Computed values

Calculations on half-Heusler lanthanum platinum bismuthide with LDA (remark: without LO-TO splitting) yield a top zone-centre optical mode of 138 cm-1.
With PBEsol, we obtain for wurtzite AlP [P63mc] (remark: without LO-TO splitting) a top zone-centre optical mode of 433 cm-1.
Calculations on InGaPSb [Pmm2] (-1.2% biaxial strain in the (100) plane) with SevenNet-l3i5+D3(BJ) (machine-learned potential) (remark: without LO-TO splitting) yield a top zone-centre optical mode of 331 cm-1.
Calculations on ZrTi4N5 [R-3m] with PET-OMat-S (machine-learned potential) (remark: without LO-TO splitting) yield a top zone-centre optical mode of 571 cm-1.